DFT results

WNb3S8 (P-6m2) / PBE+D3(BJ) / cell parameter a 3.262 Å / c-axis length 23.91 Å / mass density 5.418 g/cc / mean distance to the closest neighbouring atom 2.449 Å / distance from sulfur to the closest atom in its first coordination shell 2.429 Å / maximum first-shell bond length around sulfur 2.459 Å
4H-SiC (P6_3mc), (0001) in-plane biaxial strain of -3.6%, no out-of-plane cell relaxation / LDA / conduction-band effective mass 0.35 m_e; vs expt.: unstrained SiC (4H, P63mc): electron mass 0.36 m_e (conductivity)